How well do first-principles methods describe Nd3Ga5O12 (Ia-3d)?

### Density
| source | value | notes |
|---|---|---|
| r²SCAN | 6.56 g/cm³ | calculated |
| lab | 6.614 g/cm³ | garnet, cubic, 293 K, X-ray |

### C12
| source | value | notes |
|---|---|---|
| r²SCAN | 114 GPa | calculated |
| lab | 111.55 GPa | garnet, single crystal, 293 K |
| lab | 111.5 GPa | garnet |

### Poisson's ratio
| source | value | notes |
|---|---|---|
| r²SCAN | 0.29 | calculated |
| lab | 0.286 | garnet, 293 K, Hill average of single-crystal elastic constants, ultrasonic pulse |

### Transverse speed of sound
| source | value | notes |
|---|---|---|
| r²SCAN | 3.57 km/s | calculated |
| lab | 3.554 km/s | garnet, 293 K, Hill average of single-crystal elastic constants, ultrasonic pulse |